First-principles data

| Formula | Space group | System | Theory | Remark | Result |
|---|---|---|---|---|---|
| orthorhombic Cd$_2$ZnS$_3$ | Imm2, orthorhombic | - | PBEsol, with HSE06's band energies | not converged | hole mobility from full matrix elements, along the best axis 43 cm²/(V s) |
| tetragonal Zn$_2$SnS$_4$ | I$\bar{4}$, tetragonal | carriers: holes | PBEsol, with HSE06's band energies | - | hole mobility from full matrix elements, along the best axis 29 cm²/(V s); hole mobility in the basal plane, where the crystal is tetragonal, trigonal or hexagonal 29 cm²/(V s); hole mobility along c, where the crystal is tetragonal, trigonal or hexagonal 26 cm²/(V s); weighted hole mobility, the mobility times the density-of-states mass to the power 3/2 40 cm²/(V s); momentum relaxation time of holes 16 fs; size of the Seebeck coefficient with 10¹⁸ holes per cm³, by that model 520 μV/K |